r²SCAN predicts that ZrTaIr2 intermetallic (Pmma) has an average atomic basin volume of zirconium from Bader analysis of 13.3 Å³, an average atomic basin volume of tantalum from Bader analysis of 12.4 Å³ and an average atomic basin volume of iridium from Bader analysis of 21.1 Å³.
r2SCAN+rVV10 predicts that lanthanum indium selenide (LaIn3Se6) (P21/m) has an average atomic basin volume of lanthanum from Bader analysis of 21.1 Å³, an average atomic basin volume of indium from Bader analysis of 17.4 Å³ and an average atomic basin volume of selenium from Bader analysis of 30.4 Å³.
r²SCAN gives Na2HgGeO4 (Pmn21) an average atomic basin volume of sodium from Bader analysis of 8.8 Å³, an average atomic basin volume of mercury from Bader analysis of 23.3 Å³, an average atomic basin volume of germanium from Bader analysis of 8.2 Å³ and an average atomic basin volume of oxygen from Bader analysis of 17.2 Å³.
r²SCAN predicts that Sr6Fe(CN2)2N3 (P21212) has an average atomic basin volume of strontium from Bader analysis of 18.5 Å³, an average atomic basin volume of iron from Bader analysis of 23.0 Å³, an average atomic basin volume of carbon from Bader analysis of 6.3 Å³ and an average atomic basin volume of nitrogen from Bader analysis of 19.1 Å³.
r²SCAN predicts that magnesium platinum germanide (Mg2PtGe2) (C2/m) has an average atomic basin volume of magnesium from Bader analysis of 6.4 Å³, an average atomic basin volume of platinum from Bader analysis of 28.9 Å³ and an average atomic basin volume of germanium from Bader analysis of 24.6 Å³.
r²SCAN gives HfPtCuZn intermetallic (F-43m) an average atomic basin volume of hafnium from Bader analysis of 12.7 Å³, an average atomic basin volume of platinum from Bader analysis of 22.4 Å³, an average atomic basin volume of copper from Bader analysis of 14.1 Å³ and an average atomic basin volume of zinc from Bader analysis of 12.6 Å³.
r2SCAN+rVV10 predicts that C9H12O5 (P21) has an average atomic basin volume of carbon from Bader analysis of 7.2 Å³, an average atomic basin volume of hydrogen from Bader analysis of 6.0 Å³ and an average atomic basin volume of oxygen from Bader analysis of 15.5 Å³.
r²SCAN gives Pt2CoGa (I4/mmm) an average atomic basin volume of platinum from Bader analysis of 17.6 Å³, an average atomic basin volume of cobalt from Bader analysis of 10.2 Å³ and an average atomic basin volume of gallium from Bader analysis of 10.4 Å³.
r²SCAN gives titanium nickel phosphide (Ti3Ni7P4) (C2/m) an average atomic basin volume of titanium from Bader analysis of 9.5 Å³, an average atomic basin volume of nickel from Bader analysis of 11.0 Å³ and an average atomic basin volume of phosphorus from Bader analysis of 14.8 Å³.
r²SCAN gives thallium platinum sulfide (TlPt2S3) (P-3m1) an average atomic basin volume of thallium from Bader analysis of 28.8 Å³, an average atomic basin volume of platinum from Bader analysis of 18.3 Å³ and an average atomic basin volume of sulfur from Bader analysis of 22.8 Å³.
r2SCAN+U+rVV10 gives Fe3IBr7 (P1) an average atomic basin volume of iron from Bader analysis of 11.1 Å³, an average atomic basin volume of iodine from Bader analysis of 37.4 Å³ and an average atomic basin volume of bromine from Bader analysis of 33.7 Å³.
r2SCAN+U gives barium scandium plutonium oxide (Ba3Sc2PuO9) (P-3m1) an average atomic basin volume of barium from Bader analysis of 22.7 Å³, an average atomic basin volume of scandium from Bader analysis of 8.3 Å³, an average atomic basin volume of plutonium from Bader analysis of 13.2 Å³ and an average atomic basin volume of oxygen from Bader analysis of 13.8 Å³.
r²SCAN gives La3Rh4Al7 intermetallic (C2/m) an average atomic basin volume of lanthanum from Bader analysis of 21.0 Å³, an average atomic basin volume of rhodium from Bader analysis of 29.7 Å³ and an average atomic basin volume of aluminum from Bader analysis of 12.3 Å³.
r2SCAN+rVV10 predicts that C16H16CuN4O8 (P-1) has an average atomic basin volume of nitrogen from Bader analysis of 13.9 Å³, an average atomic basin volume of hydrogen from Bader analysis of 3.9 Å³, an average atomic basin volume of copper from Bader analysis of 9.3 Å³, an average atomic basin volume of carbon from Bader analysis of 8.9 Å³ and an average atomic basin volume of oxygen from Bader analysis of 16.6 Å³.
r²SCAN gives V6Ga2C (I4/mmm) an average atomic basin volume of vanadium from Bader analysis of 11.5 Å³, an average atomic basin volume of gallium from Bader analysis of 17.5 Å³ and an average atomic basin volume of carbon from Bader analysis of 11.1 Å³.
r2SCAN+U+rVV10 gives NaCu2HfCl8 (P-1) an average atomic basin volume of sodium from Bader analysis of 8.6 Å³, an average atomic basin volume of copper from Bader analysis of 13.2 Å³, an average atomic basin volume of hafnium from Bader analysis of 11.4 Å³ and an average atomic basin volume of chlorine from Bader analysis of 29.6 Å³.
r²SCAN gives Sr2PtAuGa4 intermetallic (Amm2) an average atomic basin volume of strontium from Bader analysis of 19.6 Å³, an average atomic basin volume of platinum from Bader analysis of 26.4 Å³, an average atomic basin volume of gold from Bader analysis of 26.6 Å³ and an average atomic basin volume of gallium from Bader analysis of 21.0 Å³.
r²SCAN gives calcium neptunium hafnium nitride (Ca3NpHf2N6) (C2/m) an average atomic basin volume of calcium from Bader analysis of 11.9 Å³, an average atomic basin volume of neptunium from Bader analysis of 16.4 Å³, an average atomic basin volume of hafnium from Bader analysis of 11.0 Å³ and an average atomic basin volume of nitrogen from Bader analysis of 15.1 Å³.
r²SCAN predicts that Rh4IrCu intermetallic (C2/m) has an average atomic basin volume of rhodium from Bader analysis of 13.8 Å³, an average atomic basin volume of iridium from Bader analysis of 15.6 Å³ and an average atomic basin volume of copper from Bader analysis of 10.3 Å³.
r²SCAN gives La2Pd4ZnGe3 (P-4m2) an average atomic basin volume of lanthanum from Bader analysis of 21.8 Å³, an average atomic basin volume of palladium from Bader analysis of 20.5 Å³, an average atomic basin volume of zinc from Bader analysis of 14.4 Å³ and an average atomic basin volume of germanium from Bader analysis of 18.0 Å³.
r2SCAN+rVV10 gives GeSb3Se6 (R3) an average atomic basin volume of germanium from Bader analysis of 18.9 Å³, an average atomic basin volume of antimony from Bader analysis of 24.6 Å³ and an average atomic basin volume of selenium from Bader analysis of 34.4 Å³.
r2SCAN+rVV10 gives C15H12CuIN2O (P-1) an average atomic basin volume of nitrogen from Bader analysis of 12.5 Å³, an average atomic basin volume of hydrogen from Bader analysis of 6.9 Å³, an average atomic basin volume of copper from Bader analysis of 14.7 Å³, an average atomic basin volume of carbon from Bader analysis of 10.3 Å³, an average atomic basin volume of oxygen from Bader analysis of 16.2 Å³ and an average atomic basin volume of iodine from Bader analysis of 49.4 Å³.
r2SCAN+U gives actinium zinc iron oxide (Ac3ZnFe2O9) (P-3m1) an average atomic basin volume of zinc from Bader analysis of 7.6 Å³, an average atomic basin volume of iron from Bader analysis of 6.8 Å³, an average atomic basin volume of actinium from Bader analysis of 20.0 Å³ and an average atomic basin volume of oxygen from Bader analysis of 11.8 Å³.
r²SCAN gives Sc4Ir5Zn intermetallic (P4/mmm) an average atomic basin volume of scandium from Bader analysis of 9.3 Å³, an average atomic basin volume of iridium from Bader analysis of 22.3 Å³ and an average atomic basin volume of zinc from Bader analysis of 10.4 Å³.
r2SCAN+rVV10 gives Sc13Os3Br16 (Pnnm) an average atomic basin volume of scandium from Bader analysis of 11.8 Å³, an average atomic basin volume of osmium from Bader analysis of 31.6 Å³ and an average atomic basin volume of bromine from Bader analysis of 37.9 Å³.
r²SCAN predicts that Ca3V2O8 (tricalcium divanadate) (R-3m) has an average atomic basin volume of calcium from Bader analysis of 12.1 Å³, an average atomic basin volume of vanadium from Bader analysis of 7.1 Å³ and an average atomic basin volume of oxygen from Bader analysis of 14.4 Å³.
r²SCAN gives full-Heusler Pd2MnSn an average atomic basin volume of palladium from Bader analysis of 18.2 Å³, an average atomic basin volume of manganese from Bader analysis of 11.6 Å³ and an average atomic basin volume of tin from Bader analysis of 17.2 Å³.
r2SCAN+rVV10 predicts that C12H14O4S3 (P-1) has an average atomic basin volume of carbon from Bader analysis of 10.2 Å³, an average atomic basin volume of hydrogen from Bader analysis of 6.3 Å³, an average atomic basin volume of oxygen from Bader analysis of 17.7 Å³ and an average atomic basin volume of sulfur from Bader analysis of 13.0 Å³.
r²SCAN predicts that copper gallium selenide (Cu3Ga7Se12) (Cm) has an average atomic basin volume of copper from Bader analysis of 15.1 Å³, an average atomic basin volume of gallium from Bader analysis of 15.0 Å³ and an average atomic basin volume of selenium from Bader analysis of 30.6 Å³.
r2SCAN+rVV10 predicts that (NH4)2SiF6 (ammonium silicofluoride) (P63mc) has an average atomic basin volume of nitrogen from Bader analysis of 13.1 Å³, an average atomic basin volume of hydrogen from Bader analysis of 2.4 Å³, an average atomic basin volume of silicon from Bader analysis of 2.3 Å³ and an average atomic basin volume of fluorine from Bader analysis of 13.7 Å³.
r2SCAN+rVV10 gives (H3O)F (Pnma) an average atomic basin volume of oxygen from Bader analysis of 16.4 Å³, an average atomic basin volume of hydrogen from Bader analysis of 1.2 Å³ and an average atomic basin volume of fluorine from Bader analysis of 16.2 Å³.
r²SCAN predicts that Ga4SiO8 (C2/m) has an average atomic basin volume of gallium from Bader analysis of 7.7 Å³, an average atomic basin volume of silicon from Bader analysis of 2.8 Å³ and an average atomic basin volume of oxygen from Bader analysis of 12.8 Å³.